First-principles data

NbTe₂Br₂ [P1̄, #2], under biaxial strain of +4.5% in the (001) plane / r2SCAN+D3(BJ) (remark: without LO-TO splitting) / highest optical phonon frequency at Γ: 260 cm⁻¹